the reaction 4/3 AlH3(N(CH3)3)(g) + RuCl4(g) → Ru(s) + 4/3 AlCl3(g) + 4/3 N(CH3)3(g) + 2 H2(g) was studied in rev-vdW-DF2 (remark: this method missed its lab check, putting depositions too far uphill), where its electronic energy of reaction equals -5.90 eV, its Gibbs reaction energy at 200 °C, all gases at 1 bar each equals -7.28 eV, its Gibbs reaction energy at 300 °C, all gases at 1 bar each equals -7.55 eV and its Gibbs reaction energy at 400 °C, all gases at 1 bar each equals -7.82 eV. Within rev-vdW-DF2, the reaction MoCl4(g) + 2 HCOOH(g) → Mo(s) + 2 CO2(g) + 4 HCl(g) (remark: this method missed its lab check, putting depositions too far uphill) is found to have an electronic energy of reaction of 0.50 eV, a Gibbs reaction energy at 200 °C, all gases at 1 bar each of -1.50 eV, a Gibbs reaction energy at 300 °C, all gases at 1 bar each of -1.84 eV and a Gibbs reaction energy at 400 °C, all gases at 1 bar each of -2.19 eV. Within r2SCAN+rVV10//rev-vdW-DF2, Rh(CH2CHCH2)(CO)2 + 1/4 O2 → Rh + 5/6 CH3CHCH2 + 5/2 CO (solid Rh, all other species gaseous) (remark: this method missed its lab check, putting depositions too far uphill) is found to have an electronic energy of reaction of 0.46 eV, a Gibbs reaction energy at 200 °C, all gases at 1 bar each of -1.08 eV, a Gibbs reaction energy at 300 °C, all gases at 1 bar each of -1.37 eV and a Gibbs reaction energy at 400 °C, all gases at 1 bar each of -1.66 eV. the reaction IrCl(CO)3(g) + 1/2 SiH4(g) → Ir(s) + 1/2 SiCl2(g) + 3 CO(g) + H2(g) was studied in optB88-vdW//rev-vdW-DF2 (remark: this method missed its lab check, putting depositions too far uphill), where its electronic energy of reaction equals 1.85 eV, its Gibbs reaction energy at 200 °C, all gases at 1 bar each equals -0.27 eV, its Gibbs reaction energy at 300 °C, all gases at 1 bar each equals -0.67 eV and its Gibbs reaction energy at 400 °C, all gases at 1 bar each equals -1.06 eV.